First-principles data

Pb3CdSeTe3 in Amm2 by DFT (LDA) -> shear modulus (Hill average) 18.16 GPa, Young's modulus (Hill average) 46.22 GPa, Poisson's ratio (Hill average) 0.273, longitudinal speed of sound in a polycrystal 2.662 km/s, transverse speed of sound in a polycrystal 1.488 km/s, elastic Debye temperature 158.3 K